Simulation summary

* GeH (space group P42/mmc): DFT-PBE volume 12.2 Å³/atom